Calculated properties

Task: estimate the r2SCAN molecular dynamics result for the recoil ejection of Cl from the surface of Si(111) with singly terminated top-layer atoms (5.2 per nm² carrying Cl instead of H, any others keeping H) (topmost Cl, bonded to 1 surface Si atom, initial velocity along the outward normal, 1.15 nm² supercell, T = 0 K) (remark: not checked against measurements).
Answer: estimated outward kinetic energy E_k retained by the chlorine atom after ejection by a recoil of 4.949 eV 0.14 eV and estimated outward kinetic energy E_k retained by the chlorine atom after ejection by a recoil of 6.012 eV 1.42 eV